With r2SCAN+D3(BJ)-ATM, we obtain for C3H9ISn (#11) (remark: doubtful) an electron band mass of 0.86 mₑ.